crystal	space group	case	theory	remark	result
AlMe2Cl adsorbed on bare GaN(10-10)	-	coverage 1.01 per nm², reacted: split into AlCH3Cl (on Ga and N) and CH3 (on Ga), 1 Al-C bond opened	rev-vdW-DF2//r2SCAN+rVV10	not checked against measurements; counts from the monomer, though the vapour can be largely dimers; other products may be lower	reactive adsorption energy from the gas (negative if exothermic) -3.28 eV
amorphous Al2O3 on amorphous InGaZn4O7	-	O atom (bonded to 1 Al at 1.88 Å, 1 Ga at 1.90 Å and 2 Zn at 2.01 to 2.06 Å; 0.2 Å into the amorphous Al2O3 from the interface) in a stack	HSE06	one small model of the interface	intrinsic-atomic-orbital (IAO) charge of O (ground state) -1.01 e
polar orthorhombic (Pca21) HfO2	-	(101) film at +1% biaxial strain	r2SCAN+rVV10	not checked against measurements	lattice constant a 5.235 Å; lattice constant b 5.069 Å; lattice constant c 5.048 Å
gas-phase dissociation Zr(NMe2)2(OH)⁺ → Zr(NMe2)(OH) + NMe2⁺	-	-	ωB97M-V//ωB97X-D3(BJ)	not checked against measurements; a ground state's spin is unsure; spin-contaminated; the ion is taken intact, though it has a lower isomer	dissociation energy at 0 K 7.24 eV
formation of H2O and Te(GeH3)(OGeH2OH) from H2O2 and Te(GeH3)(GeH2OH) in aqueous solution	-	1 M in pure H2O, no dissociation, no explicit solvent waters	r2SCAN-D4/SMD//B3LYP-D4	checked against only a few measurements	Gibbs energy of reaction at 25 °C -228.6 kJ/mol
gaseous WO2I2⁺	-	doublet, cation of: diiododioxotungsten	ωB97X-D3(BJ)	-	zero-point energy 0.212 eV; lowest harmonic wavenumber 60 cm-1; highest harmonic wavenumber 1107 cm-1
bare NiAl(110)	-	surface Ni atom (bonded to 6 Al and 3 Ni, and to C of the adsorbate; 0.1 Å below the adsorbate-free surface's top heavy atom; one of 2 alike) beside reacted CF (split into C (on Al and Ni) and F (on Al)), coverage 1.08 per nm²	r2SCAN ΔSCF on r2SCAN+rVV10 geometries	its lab check passed, but had no case like this; other products may be lower	core-level Ni 2p3/2 binding energy (from the Fermi level, calibrated to one measured line) 853.07 eV; core-level Ni 2p3/2 binding-energy shift (relative to the substrate's own line) 0.20 eV; initial-state part of the Ni 2p3/2 shift (relative to the substrate's own line) 0.32 eV; final-state (screening) part of the Ni 2p3/2 shift (relative to the substrate's own line) -0.12 eV
unimolecular dissociation pathway TiF(OH)⁻ → OH⁻ + TiF in vacuum	-	-	ωB97M-V//ωB97X-D3(BJ)	not checked against measurements	dissociation energy at 0 K 4.26 eV
cubic Y2O3	Ia-3	interstitial Mg	HSE06	a lower state may be missing; this method missed its lab check on levels	emission width at 300 K (hole capture at charge +1) 0.68 eV
formation of cyclo[C(CH2CH3)CH2CHCHCHCH]* and H* from cyclo[C(CH2CH3)CH2CH2CHCHCH]* on the Ru(0001) facet	-	-	harmonic transition-state theory on rev-vdW-DF2	this method missed its lab check on barriers	log10 of the forward rate constant in s⁻¹ (200 °C) 13.0; log10 of the forward rate constant in s⁻¹ (300 °C) 13.1; log10 of the forward rate constant in s⁻¹ (400 °C) 13.1; log10 of the backward rate constant in s⁻¹ (300 °C, per site at unit coverages) 5.5; log10 of the reaction probability per collision from the gas (300 °C) 0.0
monoclinic InGaZnO4	P2/m	F_{i}, Ga and Zn ordered in rows, charge -1, atom: O with 2 Ga at 1.83 to 2.02 Å and 2 Zn at 2.07 to 2.08 Å, 2.4 Å from the defect	PBEsol ΔSCF on r2SCAN geometries	such values missed their lab check	core-level O 1s binding-energy shift (relative to the same site in the perfect crystal) -0.69 eV; core-level O 1s binding-energy shift (relative to the mean over O's sites in the perfect crystal) -0.59 eV
In-Ga-Zn oxide (amorphous, 1:3:2 metal atomic ratio)	-	Zn atom (bonded to 5 O; 3.87 Å from the defect) at an O vacancy holding one H (charge -1; as H on metal; the missing O was bonded to 2 In and 1 Ga; nearest metals Ga at 1.8 Å, In at 1.8 Å, In at 2.0 Å, Ga at 3.2 Å and Ga at 3.2 Å)	r²SCAN	not checked against measurements; a learned potential made the glass; it may ionize in a larger cell; metals trap two of the electrons, and in HSE06 such forms are almost never as stable as charge +1; without the cell's charged background, about 0.2 eV higher per unit of positive charge; with the core hole its sign may differ	initial-state Zn 1s binding-energy shift (relative to its element's mean in the defect-free film) -0.31 eV; initial-state Zn 1s binding-energy shift (relative to the same atom without the defect) -0.03 eV